r2SCAN predicts that SrPt2As2 (P4/nmm) has a formation energy from the elements of -0.84 eV per atom. r2SCAN+rVV10 predicts that MgSb (Pbca) (at 300 K) has a phononic part of the thermal conductivity for heat flow along the crystallographic a axis of 3.6 W/m·K, a phonon thermal conductivity along b of 2.7 W/m·K and a c-axis phonon thermal conductivity k_ph of 2.4 W/m·K. r2SCAN predicts that Mg3InGaO6 (R3m) (remark: signs depend on the cell's orientation) has a d15 coefficient of -1.1 pC/N, a d22 coefficient of 1.1 pC/N, a d31 coefficient of -1.1 pC/N and a d33 coefficient of 3.3 pC/N. HSE06 + SOC predicts that electrons in HfZrSeS5 (Pm) has a thermopower at 600 K for a doping level of 1e+18 cm⁻³ of -632 μV K⁻¹, a thermopower at 600 K for a doping level of 1e+19 cm⁻³ of -434 μV K⁻¹, a thermopower at 600 K for a doping level of 1e+20 cm⁻³ of -244 μV K⁻¹ and a thermopower at 600 K for a doping level of 1e+21 cm⁻³ of -88 μV K⁻¹.